First-principles data

rutile SnO2 (space group P42/mnm), Ta on Sn's site next to a vacancy of Sn, charge -3 | r2SCAN (remark: such values missed their lab check, which had only other elements) | average change in tin 3d binding energy from its perfect-crystal value for 2 atoms 4.5 Å from the defect center (initial-state approximation): -1.08 eV | tin 3d initial-state core-level shift (CLS) in binding energy with respect to the pristine crystal, for the one atom with the lower value among 2 inequivalent types 4.6 Å from the center of the defect: -1.64 eV | initial-state ΔE_B(Sn 3d) w.r.t. perfect crystal (one atom at r = 4.6 Å from defect center, higher-valued of 2 site types at this r): -1.14 eV | initial-state ΔBE(Sn 3d) vs. defect-free crystal (single atom at r = 4.9 Å from defect center): -0.77 eV